Calculated properties

crystal & symmetry & system & functional & remark & result \\
\hline
LiHSe & Cc, #9 & uniaxial strain ε = -0.8% along [001] & PET-OMat-S (machine-learned potential) & - & strain-induced change in total energy 0.052 meV/atom; uniaxial stress (+ tensile, − compressive) -0.188 GPa \\
ZrTiZn$_{10}$ & C2/m, #12 & - & LDA & doubtful: it includes the strain energy of another functional's geometry & excess enthalpy over a mechanical mixture of Cmmm TiZn$_{5}$ and Cmmm ZrZn$_{5}$ 6.555 meV/atom \\